{"compound": "clean (110) surface of molybdenum", "system": "surface Mo atom (bonded to H and 10 Mo, and to Si of the adsorbate; level with the adsorbate-free surface's top heavy atom; one of 4 alike) beside the adsorbed product of the step Si2H6 → SiH3* + SiH3*, coverage 0.89 per nm²", "method": "r²SCAN ΔSCF on r²SCAN+rVV10 geometries", "remark": "its lab check passed, but had no case like this; the product may have lower forms", "Mo 3d5/2 binding energy (referenced to the Fermi level, calibrated to one measured line) [eV]": 227.65, "binding energy offset of the molybdenum 3d5/2 photoemission peak from the substrate's own peak [eV]": -0.24, "Mo 3d5/2 initial-state shift vs. the substrate line [eV]": -0.21, "Mo 3d5/2 core-level shift from the substrate line (final-state part only) [eV]": -0.03}